zirconium diiodide (R3m, #160)
functional: r²SCAN
electron effective mass for density of states calculations: 1.85 m0
m*_e along the lightest axis: 0.50 m0
effective electron mass m_n* in the direction of largest mass: 0.61 m0
splitting between the lowest and next conduction bands at the conduction band minimum: 1.16 eV
valence-band DOS effective mass: 2.80 m0
smallest principal effective mass of holes: 0.42 m0

P2 Rb2 S6 (Immm, #71)
functional: r2SCAN+rVV10
electron effective mass for density of states calculations: 1.97 m0
m*_e along the lightest axis: 0.61 m0
effective electron mass m_n* in the direction of largest mass: 2.82 m0
splitting between the lowest and next conduction bands at the conduction band minimum: 1.22 eV
valence-band DOS effective mass: 3.35 m0
smallest principal effective mass of holes: 0.60 m0

Bi2 Pd1 Ru1 Th2 (P-4m2, #115)
functional: r2SCAN+rVV10
electron effective mass for density of states calculations: 0.12 m0
m*_e along the lightest axis: 0.13 m0
effective electron mass m_n* in the direction of largest mass: 0.17 m0
splitting between the lowest and next conduction bands at the conduction band minimum: 0.40 eV
valence-band DOS effective mass: 0.99 m0
smallest principal effective mass of holes: 0.50 m0

2H-tin disulfide
functional: r2SCAN+rVV10
electron effective mass for density of states calculations: 1.73 m0
m*_e along the lightest axis: 0.37 m0
effective electron mass m_n* in the direction of largest mass: 0.93 m0
splitting between the lowest and next conduction bands at the conduction band minimum: 3.42 eV
valence-band DOS effective mass: 5.68 m0
smallest principal effective mass of holes: 0.49 m0